Calculated properties

We ran HSE06 hybrid DFT on Sr3AsP in Pmmn and found that its calculated E_g (direct) is 1.468 eV.

We ran HSE06 hybrid DFT on Al2GeTe in I-42d (+0.75% shear strain between [100] and [001]) and found that its calculated E_g (direct) is 1.626 eV.